Simulation summary

With HISS, we obtain for the W_{i} defect in monoclinic hafnium oxide (net spin 1 μB at charge -1 and 0 μB at charge -2) (remark: the host also self-traps holes; such values missed their lab check) a vertical emission energy for radiative hole capture at charge state -2 of 5.05 eV.